CHCC(C)CHCHC(ads) → CHCCCHCHC(ads) + C(ads) on Ir(211) was studied in rev-vdW-DF2 (remark: this method missed its lab check; a much lower path may exist), where its E_a from the adsorbed reactant equals 1.60 eV.